First-principles data

An O atom (bonded to 3 In at 2.04 to 2.17 Å) (the lower in coupling of 2 such) in In2O3 (amorphous) (defect-free, quenched sample 7) was studied in HSE06 on r²SCAN geometries (remark: such values missed their lab check; a learned potential made the glass), where its C_Q (e²qQ/h) of ¹⁷O equals 5.23 MHz. Within r2SCAN, an O atom (bonded to 1 Ga and 3 Zn at 1.89 to 2.18 Å) in a-In–Ga–Zn–O with cation ratio In:Ga:Zn = 2:1:3 (defect-free, quenched sample 5) (remark: such values missed their lab check; a learned potential made the glass; the sign means little, as η is near 1) is found to have a C_Q (e²qQ/h) of ¹⁷O of 1.10 MHz and a η (EFG) of 1. Within HSE06 on r²SCAN geometries, an O atom (bonded to 2 Ga and 1 Zn; 3.51 Å from the defect) at an O vacancy with one H 2.8 Å away (charge -1; as H on metal; the missing O was bonded to 2 Ga and 1 Zn; the metals nearest to the vacant site are Ga at 1.5 Å, Zn at 1.9 Å, Ga at 2.1 Å, Zn at 3.3 Å and Ga at 3.4 Å) in amorphous gallium zinc oxide with an atomic Ga:Zn ratio of 1:1 (remark: such values missed their lab check; a learned potential made the glass; metals trap two of the electrons) is found to have a C_Q (e²qQ/h) of ¹⁷O of 5.27 MHz. An O atom (bonded to 1 Ga and 3 Zn at 1.96 to 2.06 Å) in a-In–Ga–Zn–O with cation ratio In:Ga:Zn = 1:3:6 (defect-free, quenched sample 6) was studied in r2SCAN (remark: such values missed their lab check; a learned potential made the glass), where its C_Q (e²qQ/h) of ¹⁷O equals 3.28 MHz and its η (EFG) equals 0.54. An O atom (bonded to 1 In and 2 Ga; 2.77 Å from the defect) at an O vacancy with one H 2.1 Å away (charge -1; as H on metal; the missing O was bonded to 1 In and 2 Ga; the metals nearest to the vacant site are Ga at 1.4 Å, In at 1.7 Å, Ga at 2.5 Å, Ga at 3.4 Å and Ga at 3.4 Å) in amorphous indium gallium oxide with an atomic In:Ga ratio of 1:1 was studied in LAK on r²SCAN geometries (remark: such values missed their lab check; a learned potential made the glass; the structure isn't a minimum in HSE06; metals trap two of the electrons, and in HSE06 such forms are almost never as stable as charge +1), where its C_Q (e²qQ/h) of ¹⁷O equals 5.42 MHz. An O atom (bonded to 1 In and 2 Ga; 2.70 Å from the defect) at an O vacancy (charge 0; the missing O was bonded to 1 In, 1 Ga and 1 Zn; nearest metals In at 2.3 Å, Zn at 2.3 Å, Ga at 2.6 Å, Ga at 2.6 Å and Zn at 3.2 Å) in a-In–Ga–Zn–O with cation ratio In:Ga:Zn = 1:4:1 was studied in HSE06 on r²SCAN geometries (remark: such values missed their lab check; a learned potential made the glass; it may ionize in a larger cell; includes a lasting rearrangement of the glass), where its C_Q (e²qQ/h) of ¹⁷O equals 5.00 MHz. An O atom (bonded to 2 In and 2 Zn; 3.72 Å from the defect) at an O vacancy holding one H (charge +1; as H on metal; the missing O was bonded to 5 Zn; nearest metals Zn at 1.9 Å, Zn at 2.0 Å, Zn at 2.1 Å, Zn at 2.4 Å and Zn at 2.5 Å) in amorphous indium zinc oxide with an atomic In:Zn ratio of 1:2 was studied in r2SCAN (remark: such values missed their lab check; a learned potential made the glass), where its C_Q (e²qQ/h) of ¹⁷O equals -2.14 MHz and its η (EFG) equals 0.60. Within r2SCAN, an O atom (bonded to 3 In at 2.05 to 2.11 Å) in a-In–Ga–Zn–O with cation ratio In:Ga:Zn = 3:2:1 (defect-free, quenched sample 4) (remark: such values missed their lab check; a learned potential made the glass) is found to have a C_Q (e²qQ/h) of ¹⁷O of 2.15 MHz and a η (EFG) of 0.77. Within HSE06 on r²SCAN geometries, an O atom (bonded to 3 Ga at 1.89 to 2.02 Å) in amorphous In-Ga oxide (In:Ga = 1:5) (defect-free, quenched sample 8) (remark: such values missed their lab check; a learned potential made the glass) is found to have a C_Q (e²qQ/h) of ¹⁷O of 5.13 MHz. An O atom (bonded to 1 In, 1 Ga and 2 Zn; 2.87 Å from the defect) at an O vacancy holding two H (charge +2; as one H on metal and a hydroxyl; the missing O was bonded to 1 In and 2 Ga; nearest metals Ga at 1.9 Å, In at 2.1 Å, Ga at 2.5 Å, In at 3.1 Å and Ga at 3.5 Å) in a-In–Ga–Zn–O with cation ratio In:Ga:Zn = 2:3:1 was studied in r2SCAN (remark: such values missed their lab check; a learned potential made the glass), where its C_Q (e²qQ/h) of ¹⁷O equals -1.68 MHz and its η (EFG) equals 0.39. An O atom (bonded to 1 In, 1 Ga and 2 Zn; 2.56 Å from the defect) at an O vacancy holding two H (charge 0; as two H on metals; the missing O was bonded to 3 In and 1 Zn; nearest metals In at 2.2 Å, Zn at 2.2 Å, In at 2.3 Å, In at 2.5 Å and Ga at 3.2 Å) in amorphous In-Ga-Zn oxide (In:Ga:Zn = 4:1:1) was studied in LAK on r²SCAN geometries (remark: such values missed their lab check; a learned potential made the glass; the sign means little, as η is near 1), where its C_Q (e²qQ/h) of ¹⁷O equals 2.41 MHz. Within LAK on r²SCAN geometries, an O atom (bonded to 2 Ga and 2 Zn; 2.45 Å from the defect) at an O vacancy (charge +2; the missing O was bonded to 4 Ga; nearest metals Ga at 2.0 Å, Ga at 2.1 Å, Ga at 2.3 Å, Ga at 2.4 Å and Ga at 3.6 Å) in amorphous gallium zinc oxide with an atomic Ga:Zn ratio of 5:1 (remark: such values missed their lab check; a learned potential made the glass; the sign means little, as η is near 1) is found to have a C_Q (e²qQ/h) of ¹⁷O of 3.61 MHz.